First-principles data

Ba2 Ge1 O2 S2 in P2_1/m was studied in N12, where its calculated direct gap Eg,dir equals 3.168 eV.